Relaxed structures from a DFT study of interstitial B in Ga7AlAs8 (F-43m)

They can include metastable forms and reference structures, such as a clean host or a free molecule. Learned potentials proposed many of the starting structures, and made any amorphous part.

A periodic cell (Al4As32BGa28, atomic moments summing to 0.5 μB), relaxed in r2SCAN with forces of up to 0.30 eV/Å left:
65
Lattice="0 11.3396 0 -11.3396 0 0 0 0 11.3396" pbc="T T T"
Ga -8.518 2.805 0.007
Ga -2.848 2.802 0.006
Ga -5.695 5.633 0.008
Al -0.016 5.65 0.003
Ga -2.86 8.454 0.037
Al -5.689 11.311 0.031
Ga -0.036 11.287 0.011
As -7.111 1.391 1.439
As -1.42 1.404 1.42
As -9.935 4.234 1.405
As -4.259 4.229 1.421
As -7.11 7.054 1.411
As -1.424 7.051 1.435
As -9.935 9.895 1.423
As -4.238 9.912 1.406
Ga -11.337 2.818 2.836
Ga -5.679 2.816 2.836
Ga -8.516 5.623 2.832
Ga -2.844 5.642 2.848
Ga -5.615 8.449 2.762
Ga -0.009 8.484 2.84
Ga -2.834 11.319 2.834
Ga -8.535 11.32 2.86
As -6.987 9.876 4.146
As -4.252 1.401 4.249
As -4.287 7.035 4.25
As -1.464 9.863 4.249
As -10.011 1.36 4.29
As -7.115 4.207 4.263
As -1.418 4.233 4.25
As -9.935 7.044 4.257
Ga -8.297 8.329 5.526
Ga -8.536 2.779 5.674
Ga -2.838 2.821 5.671
Al -5.683 5.607 5.674
Ga -0.018 5.639 5.691
Ga -2.871 8.444 5.671
Ga -5.661 11.318 5.668
Al -0.134 11.262 5.74
As -9.082 10.461 6.478
As -1.469 1.414 7.127
As -6.994 1.491 7.114
As -9.935 4.222 7.093
As -4.233 4.248 7.077
As -7.059 7.011 7.128
As -1.479 7.014 7.094
As -4.254 9.903 7.094
B -10.723 9.807 7.227
Ga -0.015 2.818 8.51
Ga -5.62 2.888 8.526
Ga -2.849 5.625 8.523
Ga -8.554 5.653 8.526
Ga -5.654 8.482 8.511
Ga -0.144 8.483 8.512
Ga -8.342 0.096 8.62
Ga -2.864 11.327 8.551
As -9.95 1.38 9.936
As -4.292 1.404 9.949
As -7.111 4.238 9.929
As -1.425 4.223 9.941
As -4.264 7.045 9.94
As -9.987 7.083 9.901
As -7.076 9.864 9.965
As -1.497 9.885 9.983
Ga -8.553 8.455 11.336
